First-principles data

## tetragonal Tm7Ni4InGe12 (thulium nickel indium germanide) (P4/m)
GGA-PBE results
unit cell dimension a: 10.29 angstrom
unit-cell edge length c: 4.202 angstrom